First-principles data

## α-quartz SiO2(10-10) bearing 7.6 vicinal Si-OH per nm², Cl atom (bonded to B; accepting an H bond from O; one of 3 alike) of intact adsorbed BCl3, coverage 0.76 × 10¹⁴ cm⁻²
r2SCAN on r2SCAN+rVV10 geometries results
ground-state q_Bader(Cl): -0.70 e
Bader charge on Cl in the core-hole state, including the charge of the hole: 0.05 e
increase in the adsorbate's Bader electron population with the core hole (an overestimate of the charge transfer): 0.11
CLS_max − CLS_min for Cl 2p3/2 over like atoms (initial state): 0.26 eV

## gas-phase ion-pair formation e⁻ + RhCp(vtms)(CO) → Rh(vtms)(CO)⁺ (rearranged) + Cp⁻ + e⁻, vtms: vinyltrimethylsilane
ωB97M-V//ωB97X-D3(BJ) results
remark: not checked against measurements
thermochemical threshold at 0 K: 8.11 eV

## uncovered rutile GeO2(110) surface, recoil ejection of Ge from the surface, primary knock-on atom Ge, 1.09 Å deeper than the outermost atom, 6 Ge–O bonds to the slab, directed along the normal toward vacuum, 1.07 nm² cell, 0 K
r2SCAN molecular dynamics results
remark: not checked against measurements; may be off, as the trajectory didn't conserve energy well
estimated outward kinetic energy Ek retained by GeO2 after ejection by a recoil of 9.053 eV: 0.06 eV

## SiFCH3(ads) → CH3(ads) + SiF(ads) on Mo/Si-terminated t-MoSi2(110)
rev-vdW-DF2 results
C–Si distance in the transition state, breaking bond: 2.49 Å
magnitude of the imaginary frequency at the transition state in the rigid-slab approximation: 189 1/cm
total net Bader charge of the adsorbed species in the TS geometry: -0.61 e
ΔE_ZPE‡ for the forward reaction: -0.02 eV

## nickel, magnesium–vacancy pair, in the most stable geometry along its diffusion pathway
GGA-PBEsol results
remark: the same calculation in RPBE missed its lab check
lowest eigenvalue of the elastic dipole tensor (positive for lattice expansion): -1.6 eV
intermediate principal elastic dipole component (sign convention: positive = expansive): 2.0 eV
P1 (elastic dipole principal values ordered P1 ≥ P2 ≥ P3, positive for dilatation of the crystal): 3.4 eV

## O-enriched TiN(001)/monoclinic ZrO2(010)/TiN(001) heterostructure (O excess of 5.5 nm⁻²), added F atom (bonded to 1 Ti at 2.08 Å and 2 Zr at 2.14 to 2.64 Å; 2.0 Å into the monoclinic ZrO2(010) from the electrode's outer plane) at F on O's site (2.0 Å into the monoclinic ZrO2(010) from the electrode's outer plane) in a stack
LAK ΔSCF on r2SCAN geometries results
remark: atoms' shifts narrowly missed their lab check; one small model of the interface; the oxide's binding energies are probably too high
F 1s core-electron binding energy (CEBE) from the Fermi level, with one-line calibration to experiment: 685.42 eV

## RuAl (Pm-3m), defect pair of interstitial oxygen and off-center fluorine substituting for ruthenium, CsCl-type, supercell with 108 lattice sites
r²SCAN results
remark: not checked against measurements; may include binding to the vacancy beside F; only an order of magnitude, with no vibrational entropy
log10 of the equilibrium association constant K = [XY]/([X][Y]) in dilute solution at 100 °C (pair and free-solute concentrations per host atom): 17.0
log10 of the equilibrium association constant K = [XY]/([X][Y]) in dilute solution at 400 °C (pair and free-solute concentrations per host atom): 9.7

## vacuum-separated Hf0.5Zr0.5O2 (011) slab containing 8 cation planes and constructed from the non-centrosymmetric orthorhombic structure (space group Pca2_1), polar axis c, Hf and Zr in alternate planes, with 1 × (O added as a peroxide) on each face per 37 Å² cell, faces named by its polarization as cut
r2SCAN+rVV10 results
remark: not checked against measurements; the film left that phase as it relaxed, and what it became depends on the search
mean d(M–O_3c) at the P⁺ surface: 2.11 Å
average Bader charge on O atoms bonded to 3 cations at the positively polarized surface: -1.30 e
mean bond length of peroxide O bound to 2 cations (at the polarization's positive face): 2.21 Å
mean Bader charge of peroxide O bound to 2 cations (at the polarization's positive face): -0.69 e

## amorphous phase of In-Ga-Zn-O with 2:1:3 cation stoichiometry, O atom (bonded to 1 In, 1 Ga and 1 Zn; 2.84 Å from the defect) at interstitial H (charge -1; as a hydroxyl; nearest metals Zn at 2.4 Å, Ga at 2.4 Å, Zn at 2.4 Å, Zn at 2.7 Å and Ga at 3.1 Å)
r²SCAN results
remark: not checked against measurements; a learned potential made the glass; it may ionize in a larger cell; metals trap two of the electrons, and in HSE06 such forms are almost never as stable as charge +1; without the cell's charged background, about 0.2 eV higher per unit of positive charge; with the core hole its sign may differ
initial-state ΔBE(O 1s) vs. the O mean in the defect-free film: -0.08 eV
initial-state O 1s core-level binding energy shift relative to the same atom in the defect-free structure: -0.17 eV

## H-terminated Si(100)-(2×1) (one H per dimer atom), etch step (*Si)2(*SiH)Si• + CH3Cl(g) → (*Si)2(*SiH)SiCl + CH3(g) (the dangling bond taking Cl from CH3Cl), 1.18 nm² supercell
r2SCAN+rVV10 results
remark: this method missed its lab check on barriers; semilocal DFT tends to lower or remove radicals' barriers
reaction barrier measured from the adsorbed initial state: 0.29 eV
TS energy relative to isolated reactants: 0.05 eV
E(TS) − E(adsorbed products): 0.72 eV
effective activation energy Ea,eff (largest rise from any state to any subsequent state, desorption included): 0.29 eV

## vacuum-separated HfO2 (100) slab containing 6 cation planes and constructed from the non-centrosymmetric orthorhombic structure (space group Pca2_1), Be-doped in the second cation plane, 1 Hf replaced and 1 O removed per 1×2 cell of 51 Å², no adsorbates, polar axis c
LDA on r2SCAN+rVV10 geometries results
remark: the same calculation in r2SCAN+rVV10 missed its lab check; the doped film is only metastable with the dopants in the middle; includes a rearrangement of a face with the dopants in the middle
E(Be at site) − E(Be at mid-film), negative if favorable: -0.793 eV per Be

## bond-breaking step RhCl(CO)2* → Rh(CO)2* + chlorine adatom on rhodium (111) with a preadsorbed C2H5 density of 5.0 nm⁻², 1.01 nm² surface supercell
harmonic transition-state theory on r2SCAN+rVV10//rev-vdW-DF2 results
remark: the same calculation in rev-vdW-DF2 missed its lab check on clean surfaces' barriers; the layer rearranges into a higher form than its reference, and a lower one may exist; the slab's lower magnetic state isn't used; may be too fast, as any rise to the separated fragments isn't counted
200 °C forward rate constant, log10(k/s⁻¹): 11.5
300 °C forward rate constant, log10(k/s⁻¹): 11.8
400 °C forward rate constant, log10(k/s⁻¹): 12.0

## orthorhombic (Pca2_1) HfO2(111) ferroelectric capacitor with Ru(0001) electrodes at zero bias, 6 cation planes thick, hcp Ru strained to fit the film, abrupt single-domain model, polarization counted from cubic fluorite, with 1/2 O removed for each outermost cation at its top interface, polarized away from the top interface
LDA on r2SCAN+rVV10 geometries results
remark: not checked against measurements
E⊥ in the film (normal to the film plane, negative if opposing P): 2.4 MV/cm

## the reaction Ni(acac)2* + H* → Ni(acac)* + Hacac* on Al/Ni-terminated NiAl(110) precovered with 11.0 H per nm², 1.64 nm² cell, Hacac: acetylacetone (enol), acac: acetylacetonate
RPBE//rev-vdW-DF2 results
remark: a lower path, on which other bonds change too, may exist; only an estimate, as no saddle converged; the clean surface's cell may differ in width; the clean surface's value is doubtful; it binds differently on the clean surface
change in transition-state energy from the clean surface, with both energies relative to the gas: 0.46 eV

## Si dangling bond (backed by two O and one Si) with added O near the interface of SiO2 on Si(001) (model 2), within non-crystalline SiO2, 0.9 Å from interface no. 1
TASK results
remark: one site in one model; a lower structure may be missing; the passivant also bonds to other atoms; the same calculation in HSE06 missed its lab check
+1/0 CTL with respect to the VBM of Si: 0.14 eV
0/-1 CTL with respect to the VBM of Si: 0.79 eV

## amorphous phase of In-Ga-Zn-O with 2:3:1 cation stoichiometry, O atom (bonded to 2 In and 1 Ga; 3.46 Å from the defect) at interstitial H (charge +1; as a hydroxyl; nearest metals Zn at 2.5 Å, Ga at 2.6 Å, In at 2.6 Å, In at 2.7 Å and In at 2.7 Å)
HSE06 on r2SCAN geometries results
remark: such values missed their lab check; a learned potential made the glass
nuclear quadrupole coupling constant C_Q of ¹⁷O: 6.65 MHz